compound  symmetry  case  method  result
Y4InAlSi4  P4/m  gap: HSE06, wavelength: 365, period: 100, width: 30, height: 150  r2SCAN, with independent particles  film's refractive index n at 365 nm 2.56; film's extinction coefficient k at 365 nm 3.17
Ca4SnTe5  C2/m  -  r2SCAN  shear modulus 26 GPa; Young's modulus 63 GPa
BSF  Pnnm  -  HSE06+D3  calculated least direct gap 5.16 eV; density 2.59 g/cm³
Al2Si7C7N2  P3m1  temperature: 300, grain: 20  r2SCAN  lattice thermal conductivity in its best direction at 300 K by the Boltzmann equation in r2SCAN 284.93 W/(m K); mean lattice thermal conductivity with one isotope of each element at 300 K by the Boltzmann equation in r2SCAN 277.07 W/(m K); share of the heat-carrying phonons' scattering that is by four-phonon collisions at 300 K by the Boltzmann equation in r2SCAN 1.3 %; free path beyond which half of the heat is carried at 300 K by the Boltzmann equation in r2SCAN 236.6 nm; lattice thermal conductivity along a at 300 K by the Boltzmann equation in r2SCAN 284.93 W/(m K); lattice thermal conductivity along b at 300 K by the Boltzmann equation in r2SCAN 284.93 W/(m K)
BaCa2Zn4ON4  R-3m  -  r2SCAN with the gap of HSE06, with independent particles  film's extinction coefficient k at 193 nm 1.11; film's refractive index n at 193 nm 2.39
ZnAl4 intermetallic  I4/m  -  revTPSS  energy of formation 0.02 eV/atom
zirconium niobium nitride ZrNbN  P4/mmm  -  r2SCAN  net moment 0.00 μB/atom
calcium germanide CaGe  Cmcm  -  PBEsol  volume 24.0 Å³/atom
indium gallium fluoride InGaF6  Fm-3m  -  HSE06 with spin-orbit coupling where it matters, over all directions  mean electron mass 0.44 m_e
Pt3In2Sb  Cmcm  -  r2SCAN  phonon-limited resistivity at 300 K 13.3 μΩ cm
delafossite silver cobaltite  R-3m  temperature: 300, grain: 50  Boltzmann equation in r2SCAN+U  mean lattice thermal conductivity at 300 K by the Boltzmann equation in r2SCAN+U 79.60 W/(m K); lattice thermal conductivity in its worst direction at 300 K by the Boltzmann equation in r2SCAN+U 42.41 W/(m K); ratio of the best direction's lattice thermal conductivity to the worst's at 300 K by the Boltzmann equation in r2SCAN+U 2.32; mean width of the phonons, as a share of their frequency, at 300 K by the Boltzmann equation in r2SCAN+U 0.39 %; share of the lattice thermal conductivity that is tunnelling between modes at 300 K by the Boltzmann equation in r2SCAN+U 0.08 %; mean lattice thermal conductivity in r2SCAN+U at 300 K in grains of 50 nm 30.8 W/(m K)
chromium molybdenum oxide CrMoO3  R3c  -  r2SCAN+U  calculated least direct gap 2.86 eV